Computed values

According to PET-OMAD-S+D3(BJ) (machine-learned potential), In3Al2AsSb4 [C2] (remark: without LO-TO splitting) has a top optical phonon of 339 cm⁻¹.

According to GGA-PBEsol, a film, in (0001) orientation, of intermetallic Pd3Ni (thickness ≈ 9 Å) has a lattice constant a of 5.367 Å, a mean distance to the nearest neighbour of 2.624 Å and a height between the outermost atoms of 6.611 Å.

According to HSE, the (010) face of monoclinic Bi2ScS4Cl [C2/m] (3.9 Å thick layer) has an electron affinity of 4.0 eV.

According to HSEsol, a sheet of ZnPS3 has an ionization potential of 7.1 eV.

At the optPBE-vdW level, monoclinic vanadium palladium nickel germanide (VPd2NiGe2) [P2_1/m] shows a density of states within about 0.4 eV of the Fermi level of 0.643 states/eV per atom.

At the r²SCAN level, the neutral point defect V_F (4-fold site) in tetragonal rubidium potassium manganese fluoride (Rb2KMnF6) [I4/m] (30-site supercell, all Δμ = 0 relative to the elemental phases) shows a defect formation energy of 4.2 eV.

According to HSEsol, the (100) face of tetragonal intermetallic V2RhGa [I4/mmm] (10.3 Å thick layer) has a theoretical band gap of 0.0 eV.

According to r²SCAN, the point defect Cu_Si in zinc-blende Si0.5Ge0.5 [F-43m] (on 1 of 27 sublattice sites) (remark: doubtful) has a substitution energy of 1.5 eV.

According to r²SCAN, the (100) face of orthorhombic intermetallic CuZn2Al [Pmmn] (6.4 Å thick layer) has a density of states within about 0.2 eV of the Fermi level of 0.295 states/eV per atom.

According to r²SCAN, C substituting for P (3-fold site) in WNiP [P31m] (1 in 9) has a density of states within about 0.4 eV of the Fermi level of 0.520 states/eV per atom.

At the AM05 level, the neutral point defect V_O in trigonal FeBaTeO6 [P312] (27 atoms per supercell) (remark: doubtful: the moment doesn't fit the electron count, so bands are partly filled on this k-mesh) shows a theoretical widest gap near the Fermi level of 0.292 eV and a theoretical gap between filled and empty levels of 0.000 eV.

According to LDA, the neutral point defect Li_i in rhombohedral ordered In0.75Ga0.125Al0.125P [R3m] (48 atoms per supercell) (remark: doubtful) has a theoretical widest gap near the Fermi level of 0.271 eV.